Calculated properties

TASK gives a lead-on-germanium substitution (site 2 of 3) in tetragonal Y$_2$CuNi$_3$Ge$_4$ (P$\bar{4}$m2, tetragonal) (1 out of 12) a density of states within about 0.4 eV of the Fermi level of 0.398 states/eV per atom.
r2SCAN gives a neutral missing manganese atom in cubic TaMnCo$_2$ (Fm$\bar{3}$m, cubic) (32-atom host supercell) a density of states within about 0.4 eV of the Fermi level of 0.447 states/eV per atom, a spin polarisation near the Fermi level of 66.89 %, a net spin moment of the cell of 41.47 μB and a largest spin moment on one atom of 3.629 μB.
LDA gives a silicon-on-indium substitution in Bi2Te3-type In$_2$Te$_3$ (1 out of 14) a density of states within about 0.4 eV of the Fermi level of 0.399 states/eV per atom.
LDA gives tetragonal FeIr$_4$Co$_3$ (I4/mmm, tetragonal) a density of states within about 0.4 eV of the Fermi level of 1.444 states/eV per atom, a spin polarisation near the Fermi level of -0.16 % and a largest spin moment on one atom of 2.329 μB.
v2-sregTM gives an oxygen-on-nitrogen substitution in tetragonal MgY$_2$AlN (P4/mmm, tetragonal) (1 out of 8) a density of states within about 0.4 eV of the Fermi level of 0.266 states/eV per atom.
r2SCAN+SOC predicts that Al substituting for In (site 1 of 2) in Sc12TiIn3 (P4/mmm) (1 in 6) has a density of states within about 0.4 eV of the Fermi level of 1.329 states/eV per atom.
HSE06 gives Pb substituting for Ge in MnGaGe (P4/nmm) (25% Pb) a density of states within about 0.4 eV of the Fermi level of 0.270 states/eV per atom, a spin polarisation near the Fermi level of -6.94 %, a net spin moment of the cell of 15.26 μB and a largest spin moment on one atom of 4.071 μB.
PBEsol gives a hafnium-on-yttrium substitution in rhombohedral LaYSeS (R3m, rhombohedral) (1 out of 7) a density of states within about 0.4 eV of the Fermi level of 0.469 states/eV per atom.
SCAN predicts that tetragonal AgGaAl$_5$ (P4/mmm, tetragonal) has a density of states within about 0.4 eV of the Fermi level of 0.368 states/eV per atom.
HLE17 gives tetragonal Ni$_{10}$AlGaAs$_2$ (I4/mmm, tetragonal) a density of states within about 0.4 eV of the Fermi level of 0.335 states/eV per atom.
PBEsol gives a neutral hydrogen interstitial in tetragonal Sc$_3$Zn$_2$Ga (P4/mmm, tetragonal) (24-atom host supercell) a density of states within about 0.4 eV of the Fermi level of 0.664 states/eV per atom.
r2SCAN+rVV10 predicts that a germanium-on-silicon substitution in trigonal Co$_2$AlSi$_2$ (P$\bar{3}$m1, trigonal) (1 out of 18) has a density of states within about 0.4 eV of the Fermi level of 0.322 states/eV per atom.
r2SCAN gives hexagonal ZrPtAl (P$\bar{6}$2m, hexagonal) a density of states within about 0.4 eV of the Fermi level of 0.586 states/eV per atom.
PBEsol gives a neutral missing aluminum atom (site 2 of 4) in orthorhombic Ti$_2$TaAl$_9$ (Fmmm, orthorhombic) (36-atom host supercell) a density of states within about 0.4 eV of the Fermi level of 0.463 states/eV per atom.
r2SCAN+rVV10+SOC gives triclinic Sc$_3$Pt$_7$Si$_4$ (P$\bar{1}$, triclinic) a density of states within about 0.4 eV of the Fermi level of 0.417 states/eV per atom.
WC predicts that orthorhombic TiMo (Pmmn, orthorhombic) has a density of states within about 0.4 eV of the Fermi level of 1.190 states/eV per atom.